* a-Ga-Zn-O (cation ratio Ga:Zn = 1:1), O atom (bonded to 1 Ga and 3 Zn; 3.04 Å from the defect) at interstitial H (charge -1; as H on metal; nearest metals Zn at 1.7 Å, Zn at 1.9 Å, Zn at 2.3 Å, Zn at 2.8 Å and Zn at 3.0 Å): r2SCAN (remark: not checked against measurements; a learned potential made the glass; usually not the lowest form at this charge; includes a lasting rearrangement of the glass; without the cell's charged background, about 0.2 eV higher per unit of positive charge; with the core hole its sign may differ) O 1s binding energy shift in the initial-state approximation, relative to the O mean in the pristine film 0.14 eV, initial-state chemical shift of the O 1s XPS binding energy from the same atom's defect-free value -0.01 eV